When ZnFeF5 [P-1] is calculated with r²SCAN+U, the Néel temperature is 44 K, the mean-field critical temperature is 127 K, the paramagnetic Curie temperature θp is -142 K, the magnon bandwidth W is 14 meV, the speed of the fastest magnons is 7.3 km s⁻¹ and the smallest spin wave velocity is 1.6 km s⁻¹.
When VMn₃I₈ [R3̄m] is calculated with r²SCAN+U+rVV10, the E(VB) − E(VB−1) in the spin channel of the valence-band maximum is 0.00 eV.
When rock-salt terbium nitride is calculated with r²SCAN shifted to the HSE06 gap (remark: 4f levels left out), the static index of refraction (electronic only) is 3.13, the high-frequency relative permittivity is 9.81, the n(589 nm) is 2.88, the optical absorption edge at 1 μm⁻¹ (direct transitions only) is 1.16 eV, the calculated absorption onset relative to the band gap is 0.37 eV and the optical absorption edge at 10 μm⁻¹ (direct transitions only) is 1.29 eV.
When NbCoRu [P63/mmc] is calculated with DFT-r2SCAN, the CIE L* is 83, the CIELAB red-green coordinate a* is 1, the b* value is 3 and the chroma C* is 3.
When PtRhLa₂Si₄ [Amm2] is calculated with DFT-r2SCAN, the volume magnetization μ0M is 0.054 T and the degree of spin polarisation at the Fermi energy is 15 %.
We ran r²SCAN+rVV10 on Dy₂PrTl₃Te₆ [C2/m] and found that its energy offset between the first and second valence bands is 0.90 eV.
We ran DFT-HSE06 on Ag₂YO₄ [C2/c] and found that its calculated smallest direct band-gap energy Eg,dir is 1.71 eV.
When Zn₃AgIr₂ [Cmmm] is calculated with DFT-r2SCAN, the optical dielectric constant (real part, 633 nm) is -0.93 and the imaginary permittivity ε″ at 633 nm is 23.
We ran DFT-r2SCAN on Sn₂AlLa₉ [P4/mmm] and found that its Al-site Vzz is -0.32 ×10²¹ V/m², its Al quadrupolar asymmetry parameter ηQ is 0.00, its Al quadrupolar coupling magnitude is 1.15 MHz, its position of the highest-frequency peak in the aluminum NQR spectrum is 0.344 MHz, its Sn-site Vzz is 0.93 ×10²¹ V/m² and its Sn quadrupolar asymmetry parameter ηQ is 0.00.
When K2Zn2Mo3O12 [P21/c] is calculated with DFT-r2SCAN, the average QTAIM charge of K is 0.90 e, the average QTAIM charge of Zn is 1.45 e, the average QTAIM charge of Mo is 2.72 e and the average QTAIM charge of O is -1.07 e.
We ran DFT-r2SCAN on Ba2NbO3N [Cmcm] and found that its 2p-projected electron count per N site in the occupied bands is 4.2 and its mean energy of the filled nitrogen 2p states measured from the valence band edge is -2.12 eV.
We ran DFT-r2SCAN on TiCu5Zn4 [P4/mmm] and found that its resistivity–mean free path product along the worst axis is 14.2 ×10⁻¹⁶ Ω m².